Simulation summary

PET-OMat-S (machine-learned potential) run on MnFe2 [C2/m] finished: formation energy from the elements = 0.0 eV atom⁻¹
DFT-PBEsol run on Pb3GeSSe2Te, sheet, -0.75% uniaxial strain along a shortest lattice vector (remark: doubtful) finished: directionally averaged hole effective mass (harmonic mean) = 0.342 m₀